Calculated properties

compound, system, theory, remark, result
baddeleyite-type hafnium oxide, "lutetium-titanium pair (Lu_Hf–Ti_Hf), charge -1, atom: Ti with 7 O at 1.83 to 2.41 Å, part of the defect", HSE06 ΔSCF on r2SCAN geometries, "such values missed their lab check, which had only other elements", core-level Ti 2p binding-energy shift (relative to Ti on Hf's site at charge 0) -0.30 eV
monoclinic zirconia, "titanium-fluorine pair (Ti_Zr–F_i), charge -1, atom: Ti with 7 O at 1.86 to 2.56 Å, part of the defect", r2SCAN ΔSCF, "such values missed their lab check, which had only other elements", core-level Ti 2p binding-energy shift (relative to Ti on Zr's site at charge 0) -0.29 eV; initial-state part of the Ti 2p shift (relative to Ti on Zr's site at charge 0) -0.33 eV; final-state (screening) part of the Ti 2p shift (relative to Ti on Zr's site at charge 0) 0.04 eV